{"formula": "transition state for gas-phase oxidative addition of NH3 to RhCl(PF3) to give RhH(NH2)Cl(PF3)", "case": "triplet pathway", "xc": "ωB97X-D3(BJ)", "d(N–H) of the breaking bond [angstrom]": 1.59, "Mayer bond order for the N-H bond being cleaved": 0.35, "bond-forming Rh···N distance [angstrom]": 2.02, "Mayer bond order (MBO) of the Rh–N bond being formed": 0.64, "bond-forming Rh···H distance [angstrom]": 1.61, "Mayer bond order (MBO) of the Rh–H bond being formed": 0.62}
{"formula": "transition state for gas-phase oxidative addition of NH3 to RhCl(CO) to give RhH(NH2)Cl(CO)", "case": "triplet pathway", "xc": "ωB97X-D3(BJ)", "d(N–H) of the breaking bond [angstrom]": 1.57, "Mayer bond order for the N-H bond being cleaved": 0.38, "bond-forming Rh···N distance [angstrom]": 2.02, "Mayer bond order (MBO) of the Rh–N bond being formed": 0.59, "bond-forming Rh···H distance [angstrom]": 1.63, "Mayer bond order (MBO) of the Rh–H bond being formed": 0.58}
{"formula": "oxidative addition reaction [Rh(acac)] + NH3 → [RhH(acac)(NH2)] in the gas phase", "case": "acac: acetylacetonate", "xc": "ωB97X-D3(BJ)", "d(N–H) of the reacting bond in the second reactant [angstrom]": 1.01, "Mayer bond order (MBO) of the reactive N–H bond in the second reactant": 1.00, "Hirshfeld (stockholder) charge of nitrogen in the second reactant [e]": -0.33}
{"formula": "the reactant complex of the gas-phase oxidative addition Ni(PF3)3 + NH3 → NiH(NH2)(PF3)3", "case": "singlet", "xc": "ωB97X-D3(BJ)", "d(N–H) for the bond broken by the reaction [angstrom]": 1.01, "bond order (Mayer) of the N–H bond broken on going from reactants to products": 0.98, "Ni–N distance (bond formed in the reaction) [angstrom]": 2.08, "Ni–N Mayer BO (bond made in the reaction)": 0.37, "Ni–H distance (bond formed in the reaction) [angstrom]": 2.62, "Ni–H Mayer BO (bond made in the reaction)": 0.00}
{"formula": "gas-phase oxidative addition of NH3 to Pt(CH2CHCH2)2 to form PtH(CH2CHCH2)2(NH2)", "xc": "ωB97X-D3(BJ)", "r(N···H) in the product (cleaved bond) [angstrom]": 2.53, "product Mayer bond order for the broken nitrogen–hydrogen bond": 0.00, "Pt–N internuclear separation for the product's new bond [angstrom]": 2.06, "MBO(Pt–N) for the new bond in the product": 0.84, "Pt–H internuclear separation for the product's new bond [angstrom]": 1.56, "MBO(Pt–H) for the new bond in the product": 0.85}
{"formula": "pre-reaction complex of the gas-phase oxidative addition RhH(CO)3 + NH3 → RhH2(NH2)(CO)3", "case": "2S+1 = 1", "xc": "ωB97X-D3(BJ)", "d(N–H) for the bond broken by the reaction [angstrom]": 1.01, "bond order (Mayer) of the N–H bond broken on going from reactants to products": 0.98, "Rh–N distance (bond formed in the reaction) [angstrom]": 2.25, "Rh–N Mayer BO (bond made in the reaction)": 0.32, "Rh–H distance (bond formed in the reaction) [angstrom]": 2.78, "Rh–H Mayer BO (bond made in the reaction)": 0.00}
{"formula": "pre-reaction complex of the gas-phase oxidative addition IrCl(CO)2 + NH3 → IrH(NH2)Cl(CO)2", "case": "2S+1 = 1", "xc": "ωB97X-D3(BJ)", "d(N–H) for the bond broken by the reaction [angstrom]": 1.02, "bond order (Mayer) of the N–H bond broken on going from reactants to products": 0.95, "Ir–N distance (bond formed in the reaction) [angstrom]": 2.14, "Ir–N Mayer BO (bond made in the reaction)": 0.48, "Ir–H distance (bond formed in the reaction) [angstrom]": 2.59, "Ir–H Mayer BO (bond made in the reaction)": 0.00}
{"formula": "gaseous NH⁻", "case": "doublet, anion of: imidogen", "xc": "ωB97X-D3(BJ)", "nitrogen–hydrogen distance [angstrom]": 1.041}
{"formula": "pre-reaction complex of the gas-phase oxidative addition IrH(CO)3 + NH3 → IrH2(NH2)(CO)3", "case": "2S+1 = 1", "xc": "ωB97X-D3(BJ)", "d(N–H) for the bond broken by the reaction [angstrom]": 1.01, "bond order (Mayer) of the N–H bond broken on going from reactants to products": 0.98, "Ir–N distance (bond formed in the reaction) [angstrom]": 2.32, "Ir–N Mayer BO (bond made in the reaction)": 0.25, "Ir–H distance (bond formed in the reaction) [angstrom]": 2.82, "Ir–H Mayer BO (bond made in the reaction)": 0.00}
{"formula": "gas-phase oxidative addition WCp2 + NH3 → WH(NH2)Cp2", "xc": "ωB97X-D3(BJ)", "r(N···H) in the product (cleaved bond) [angstrom]": 2.41, "product Mayer bond order for the broken nitrogen–hydrogen bond": 0.00, "W–N internuclear separation for the product's new bond [angstrom]": 2.06, "MBO(W–N) for the new bond in the product": 1.05, "W–H internuclear separation for the product's new bond [angstrom]": 1.70, "MBO(W–H) for the new bond in the product": 0.89}
{"formula": "reactant complex of the gas-phase oxidative addition Rh(hfac)(CO) + NH3 → RhH(hfac)(NH2)(CO)", "case": "singlet; hfac: hexafluoroacetylacetonate", "xc": "ωB97X-D3(BJ)", "d(N–H) for the bond broken by the reaction [angstrom]": 1.02, "bond order (Mayer) of the N–H bond broken on going from reactants to products": 0.96, "Rh–N distance (bond formed in the reaction) [angstrom]": 2.08, "Rh–N Mayer BO (bond made in the reaction)": 0.57, "Rh–H distance (bond formed in the reaction) [angstrom]": 2.55, "Rh–H Mayer BO (bond made in the reaction)": 0.00}
{"formula": "transition state for gas-phase oxidative addition of NH3 to MoCl4 to give MoH(NH2)Cl4", "case": "triplet pathway", "xc": "ωB97X-D3(BJ)", "d(N–H) of the breaking bond [angstrom]": 3.26, "Mayer bond order for the N-H bond being cleaved": 0.00, "bond-forming Mo···N distance [angstrom]": 2.04, "Mayer bond order (MBO) of the Mo–N bond being formed": 0.76, "bond-forming Mo···H distance [angstrom]": 1.66, "Mayer bond order (MBO) of the Mo–H bond being formed": 0.91}
{"formula": "pre-reaction complex of the gas-phase oxidative addition Co(CO)2(NO) + NH3 → CoH(NH2)(CO)2(NO)", "case": "2S+1 = 1", "xc": "ωB97X-D3(BJ)", "remark": "spin-contaminated", "d(N–H) for the bond broken by the reaction [angstrom]": 1.01, "bond order (Mayer) of the N–H bond broken on going from reactants to products": 0.99, "Co–N distance (bond formed in the reaction) [angstrom]": 2.13, "Co–N Mayer BO (bond made in the reaction)": 0.33, "Co–H distance (bond formed in the reaction) [angstrom]": 2.65, "Co–H Mayer BO (bond made in the reaction)": 0.00}
{"formula": "transition state of the gas-phase oxidative addition Rh(MeCp) + NH3 → RhH(MeCp)(NH2)", "case": "triplet pathway", "xc": "ωB97X-D3(BJ)", "d(N–H) of the breaking bond [angstrom]": 1.55, "Mayer bond order for the N-H bond being cleaved": 0.40, "bond-forming Rh···N distance [angstrom]": 2.00, "Mayer bond order (MBO) of the Rh–N bond being formed": 0.65, "bond-forming Rh···H distance [angstrom]": 1.60, "Mayer bond order (MBO) of the Rh–H bond being formed": 0.59}
{"formula": "gas-phase oxidative addition of NH3 to CuI to form CuH(NH2)I", "xc": "ωB97X-D3(BJ)", "remark": "a species has a lower, rearranged form; a species is a high-lying triplet, not what would really form", "r(N···H) in the product (cleaved bond) [angstrom]": 2.74, "product Mayer bond order for the broken nitrogen–hydrogen bond": 0.03, "Cu–N internuclear separation for the product's new bond [angstrom]": 1.89, "MBO(Cu–N) for the new bond in the product": 0.62, "Cu–H internuclear separation for the product's new bond [angstrom]": 1.51, "MBO(Cu–H) for the new bond in the product": 0.84}
{"formula": "gas-phase oxidative addition Rh(acac)(cod) + NH3 → RhH(acac)(NH2)(cod)", "case": "acac: acetylacetonate, cod: 1,5-cyclooctadiene", "xc": "ωB97X-D3(BJ)", "remark": "a species has a lower, rearranged form", "r(N···H) in the product (cleaved bond) [angstrom]": 2.39, "product Mayer bond order for the broken nitrogen–hydrogen bond": 0.03, "Rh–N internuclear separation for the product's new bond [angstrom]": 2.01, "MBO(Rh–N) for the new bond in the product": 0.95, "Rh–H internuclear separation for the product's new bond [angstrom]": 1.52, "MBO(Rh–H) for the new bond in the product": 0.85}
{"formula": "transition state for gas-phase oxidative addition of NH3 to Ru(C6H6) to give RuH(C6H6)(NH2)", "case": "via the spin-singlet route", "xc": "ωB97X-D3(BJ)", "d(N–H) of the breaking bond [angstrom]": 1.36, "Mayer bond order for the N-H bond being cleaved": 0.46, "bond-forming Ru···N distance [angstrom]": 2.03, "Mayer bond order (MBO) of the Ru–N bond being formed": 0.49, "bond-forming Ru···H distance [angstrom]": 1.65, "Mayer bond order (MBO) of the Ru–H bond being formed": 0.55}
{"formula": "transition state for gas-phase oxidative addition of NH3 to RhH(CO)3 to give RhH2(NH2)(CO)3", "case": "via the spin-singlet route", "xc": "ωB97X-D3(BJ)", "d(N–H) of the breaking bond [angstrom]": 1.58, "Mayer bond order for the N-H bond being cleaved": 0.36, "bond-forming Rh···N distance [angstrom]": 2.12, "Mayer bond order (MBO) of the Rh–N bond being formed": 0.62, "bond-forming Rh···H distance [angstrom]": 1.59, "Mayer bond order (MBO) of the Rh–H bond being formed": 0.61}
{"formula": "gaseous NHCl", "case": "name: chlorohydridonitrogen", "xc": "ωB97X-D3(BJ)", "nitrogen–hydrogen distance [angstrom]": 1.028, "nitrogen–chlorine distance [angstrom]": 1.664, "θ_Cl-N-H [deg]": 103}
{"formula": "gas-phase oxidative addition of NH3 to NiCl2 to form NiH(NH2)Cl2", "xc": "ωB97X-V", "remark": "spin-contaminated; a species has a lower, rearranged form", "r(N···H) in the product (cleaved bond) [angstrom]": 2.39, "product Mayer bond order for the broken nitrogen–hydrogen bond": 0.06, "Ni–N internuclear separation for the product's new bond [angstrom]": 1.82, "MBO(Ni–N) for the new bond in the product": 0.94, "Ni–H internuclear separation for the product's new bond [angstrom]": 1.40, "MBO(Ni–H) for the new bond in the product": 0.81}
{"formula": "the reactant complex of the gas-phase oxidative addition Ir(acac) + NH3 → IrH(acac)(NH2)", "case": "singlet; acac: acetylacetonate", "xc": "ωB97X-D3(BJ)", "d(N–H) for the bond broken by the reaction [angstrom]": 1.02, "bond order (Mayer) of the N–H bond broken on going from reactants to products": 0.96, "Ir–N distance (bond formed in the reaction) [angstrom]": 2.10, "Ir–N Mayer BO (bond made in the reaction)": 0.56, "Ir–H distance (bond formed in the reaction) [angstrom]": 2.56, "Ir–H Mayer BO (bond made in the reaction)": 0.00}
{"formula": "gaseous NH", "case": "name: imidogen", "xc": "ωB97X-D3(BJ)", "nitrogen–hydrogen distance [angstrom]": 1.041}
{"formula": "transition state of the gas-phase oxidative addition CuCp + NH3 → CuH(NH2)Cp", "case": "triplet pathway", "xc": "ωB97X-D3(BJ)", "d(N–H) of the breaking bond [angstrom]": 1.43, "Mayer bond order for the N-H bond being cleaved": 0.27, "bond-forming Cu···N distance [angstrom]": 1.95, "Mayer bond order (MBO) of the Cu–N bond being formed": 0.49, "bond-forming Cu···H distance [angstrom]": 1.81, "Mayer bond order (MBO) of the Cu–H bond being formed": 0.69}
{"formula": "gaseous NH2F", "xc": "PBE0-D3(BJ)", "d(N-H), centre to ligand [angstrom]": 1.019, "d(N-F), centre to ligand [angstrom]": 1.409, "intrinsic atomic orbital (IAO) charge of the central N atom [e]": -0.39, "Q_Bader of the central N [e]": -0.38}
{"formula": "gas-phase oxidative addition of NH3 to Ru(CO)4 to form RuH(NH2)(CO)4", "xc": "ωB97X-D3(BJ)", "r(N···H) in the product (cleaved bond) [angstrom]": 2.58, "product Mayer bond order for the broken nitrogen–hydrogen bond": 0.00, "Ru–N internuclear separation for the product's new bond [angstrom]": 2.11, "MBO(Ru–N) for the new bond in the product": 0.81, "Ru–H internuclear separation for the product's new bond [angstrom]": 1.62, "MBO(Ru–H) for the new bond in the product": 0.83}
{"formula": "pre-reaction complex of the gas-phase oxidative addition Ni(CO)3 + NH3 → NiH(NH2)(CO)3", "case": "2S+1 = 1", "xc": "ωB97X-D3(BJ)", "d(N–H) for the bond broken by the reaction [angstrom]": 1.01, "bond order (Mayer) of the N–H bond broken on going from reactants to products": 0.99, "Ni–N distance (bond formed in the reaction) [angstrom]": 2.13, "Ni–N Mayer BO (bond made in the reaction)": 0.28, "Ni–H distance (bond formed in the reaction) [angstrom]": 2.67, "Ni–H Mayer BO (bond made in the reaction)": 0.00}
{"formula": "the gas-phase oxidative addition Pt(CH3)2(cod) + NH3 → PtH(CH3)2(NH2)(cod)", "case": "cod: 1,5-cyclooctadiene", "xc": "ωB97X-D3(BJ)", "remark": "the path may end in a higher isomer of the product", "r(N···H) in the product (cleaved bond) [angstrom]": 3.71, "product Mayer bond order for the broken nitrogen–hydrogen bond": 0.08, "Pt–N internuclear separation for the product's new bond [angstrom]": 2.13, "MBO(Pt–N) for the new bond in the product": 0.74, "Pt–H internuclear separation for the product's new bond [angstrom]": 1.59, "MBO(Pt–H) for the new bond in the product": 0.80}